Computed values

According to HISS, Cd4Zn3S5Te2 (space group R3m) (+1% biaxial strain in the (0001) plane) has a calculated band-gap energy of 0.91 eV.

At the GW (G0W0@HSE06) level, rhombohedral lithium niobate (space group R3c, No. 161) (uniaxial strain ∥ [0001]: +1.2%) shows a calculated band-gap energy of 5.56 eV. As measured, unstrained LiNbO3 (trigonal, R3c) has a band gap of 4.2 eV (single crystal).

At the DD-PBE0 level, MgHg2Cd2S5 (space group Imm2) shows a calculated band-gap energy of 1.60 eV.

At the hybrid DFT (HSE06) level, tetragonal In3TiRh4 (space group P4/mmm, No. 123) shows a calculated band-gap energy of 0.00 eV.

According to DD-RSH-CAM+SOC, Na2SrPbCl6 (space group R3) (+2.25% shear strain between [11-20] and [1-100]) has a calculated band-gap energy of 6.35 eV.

At the hybrid DFT (HSE06) level, hexagonal CuSn (space group P6/mmm, No. 191) shows a calculated band-gap energy of 0.00 eV.

At the DSH level, orthorhombic lanthanum gallate (space group Pnma, No. 62) shows a calculated band-gap energy of 6.65 eV. Experiment gives LaGaO3 (Pnma) a band gap of 4.4 eV (orthorhombic perovskite).

According to hybrid DFT (HSE06), tetragonal BaSrLa4Mg2O10 (space group I422, No. 97) has a calculated band-gap energy of 5.05 eV.

At the hybrid DFT (HSE06) level, hexagonal MgZnO2 (space group P6_3mc, No. 186) shows a calculated band-gap energy of 3.43 eV. In the lab, Mg0.5Zn0.5O (alloy) shows a band gap of 4.5 eV (film).

At the DFT (PBEsol) level, trigonal GaB2P2Sb (space group P3m1, No. 156) (at p = 20 GPa) shows a calculated band-gap energy of 0.00 eV.

At the DFT (r2SCAN) level, orthorhombic vanadium monosulfide (space group Pnma, No. 62) (+2.25% [001]/[100] shear strain) shows a calculated band-gap energy of 0.00 eV.

According to WC, tetragonal Cs2Na2Mg4SbAs3 (space group I4mm, No. 107) (-3.6% biaxial strain parallel to (001), zero out-of-plane strain) has a calculated band-gap energy of 0.96 eV.

According to r2SCAN+SOC, Li7TaO6 (space group R3) (-1.5% biaxial strain in the (11-20) plane) has a calculated band-gap energy of 4.96 eV.

At the HSE06+D3(BJ) level, monoclinic Pt2S2SeTe (space group Pm, No. 6) (+0.75% [010]/[100] shear strain) shows a calculated band-gap energy of 0.00 eV.

According to B1WC, orthorhombic Li2AgAuZrS4 (space group I222, No. 23) has a calculated band-gap energy of 2.37 eV.

At the Hartree-Fock level, cubic BaGaH5 (space group F-43m, No. 216) shows a calculated band-gap energy of 10.03 eV.

At the mBEEF level, rhombohedral In6NP4As (space group R3, No. 146) ((0001) in-plane biaxial strain of +1%) (remark: doubtful: the gap is so narrow that the bands may be crossed or inverted) shows a calculated band-gap energy of 0.11 eV.

At the hybrid DFT (HSE06) level, tetragonal Zr4Se3S (space group I4mm, No. 107) shows a calculated band-gap energy of 0.00 eV.

According to MS0, tetragonal BeAg2SnSe4 (space group I-42m, No. 121) (remark: doubtful: the gap is so narrow that the bands may be crossed or inverted) has a calculated band-gap energy of 0.04 eV.

According to DD-r2SCANH, triclinic CuAgCdGeS2Te2 (space group P1, No. 1) has a calculated band-gap energy of 1.00 eV.

According to EV93, layered LiCoO2 (space group R-3m) has a calculated band-gap energy of 1.31 eV.

According to HISS, rhombohedral potassium hydrosulfide (space group R3m, No. 160) has a calculated band-gap energy of 4.95 eV.

At the hybrid DFT (HSE06) level, monoclinic VPtGe (space group P2_1/m, No. 11) ((100) in-plane biaxial strain of +4.5%) shows a calculated band-gap energy of 0.00 eV.

According to WC, Mg3ZnTe4 (space group P-43m) (+4.5% biaxial strain in the (111) plane) has a calculated band-gap energy of 1.50 eV.